DFT results

Q: What does rev-vdW-DF2 give for LaHAt2 [R3m] (on the lattice of LaFAt2)?
A: The computed bandgap energy is 2.6 eV.

Task: estimate the PET-OMat-S (machine-learned potential) result for ZnMg2PbTe4 [Pmm2] (remark: doubtful: the cell is unstable against strain in DFT).
Answer: bulk modulus B 31 GPa

Task: estimate the TM result for In2MgTe4 [I422] (at 4 GPa).
Answer: spectral reflectance at 589 nm 47.57 %, optical constant n at 589 nm 4.733, extinction coefficient κ (λ = 589 nm) 1.801, optical constant n at 193 nm 1.221 and extinction coefficient κ (λ = 193 nm) 2.399

Q: What does LAK give for CdAu2GeS4 [Pmn21]?
A: The electron effective mass m* is 0.49 m₀.

Task: estimate the DFT (r2SCAN) result for BiAuOSe [P4/nmm].
Answer: average volume per atom 19 A^3/atom

Task: estimate the LAK result for ZnHF [Pmn21].
Answer: hole effective mass (harmonic mean over directions) 0.616 m₀ and median photon energy of the optical transitions 7.451 eV

Q: What does vdW-DF2 give for Cu4P2BrCl [I-4] (remark: doubtful: it includes the strain energy of another functional's geometry)?
A: The E_f is -0.2 eV/atom.

Q: What does DFT (LDA) give for Re2Pt2Se5Te3 [P3m1]?
A: The DOS near E_F (about ±0.4 eV) is 0.688 states/eV per atom and the electron spin polarization in an energy window around E_F is 7.84 %.

Task: estimate the SOGGA result for AlAg2Ti [Fm-3m] (in the unit cell of TiCu2Al).
Answer: elastic stiffness constant C44 163.8 GPa and ν_H 0.399

Q: What does DFT (PBEsol) give for AlNbTiC [P-6m2]?
A: The DOS near E_F (about ±0.4 eV) is 0.365 states/eV per atom and the ΔE relative to the P-3m1 ordered structure (0% unlike pairs) is 3.040 meV atom⁻¹.

Task: estimate the DFT (r2SCAN) result for HgCaBaP2 [Cmc21].
Answer: E_f -1.0 eV/atom

Task: estimate the DFT (r2SCAN) result for Pt2RuTiSi5 [P3m1] (-1.5% uniaxial strain parallel to [0001]).
Answer: DOS near E_F (about ±0.2 eV) 0.335 states/eV per atom, energy relative to the unstrained structure 2.057 meV atom⁻¹ and uniaxial stress (+ tensile, − compressive) -2.482 GPa

Q: What does hybrid DFT (HSE06) give for Cs2MgGeS4 [I-42m]?
A: The computed minimum direct band gap is 3.985 eV and the hole effective mass (harmonic mean over directions) is 0.951 m₀.

Task: estimate the hybrid DFT (HSE06) result for Rb2PbS2 [Ibam].
Answer: computed minimum direct band gap 2.213 eV and hole effective mass (harmonic mean over directions) 2.458 m₀

Q: What does DFT (PBEsol) give for Al3Ru [P63/mmc] ((11-20)-plane biaxial strain: +2%) (remark: doubtful: the average over energy may be far from the value at the Fermi level itself, and can even change the other way)?
A: The DOS near E_F (about ±0.2 eV) is 0.257 states/eV per atom.

Q: What does rVV10 give for C6H14N4O6 [P21/c] (+4.5% biaxial strain in the (100) plane, other dimensions held)?
A: The energy relative to the unstrained structure is 4.784 meV atom⁻¹ and the average in-plane stress (tensile positive) is 1.613 GPa.

Q: What does DFT (r2SCAN) give for MgYAu2 [Amm2]?
A: The calculated density is 9.623 g cm⁻³, the average nearest-neighbor distance ⟨d_NN⟩ is 2.867 Å, the a-axis length is 4.365 Å, the lattice parameter b is 3.771 Å, the unit-cell parameter c is 10.63 Å and the d_min(Au–any atom) is 2.855 Å.

Task: estimate the DFT (PBEsol) result for KNaMnCl6 [C2] (spins parallel).
Answer: largest single-site spin moment (m_max) 2.673 μB

Q: What does DFT (r2SCAN) give for Ga2AgCuS3Te [Cm] (remark: doubtful)?
A: The hole effective mass (harmonic mean over directions) is 0.366 m₀.

Q: What does B3LYP give for BaSrSc4O8 [F-43m]?
A: The computed bandgap energy is 5.3 eV.

Task: estimate the DFT (r2SCAN) result for PbSrSi [Pnma].
Answer: average volume per atom 29 A^3/atom

Q: What does hybrid DFT (HSE06) give for SrPbO2 [P-3m1]?
A: The average volume per atom is 17 A^3/atom.

Q: What does DFT (PBEsol) give for ordered Co3Al2.5Ga1.5 [Pm] (Pm chemical order, 75% hetero-pairs)?
A: The DOS near E_F (about ±0.4 eV) is 0.712 states/eV per atom.

Task: estimate the PET-OMat-S+D3(BJ) (machine-learned potential) result for HgPtVLi [F-43m] (remark: without LO-TO splitting).
Answer: highest optical phonon frequency at Γ 393 cm⁻¹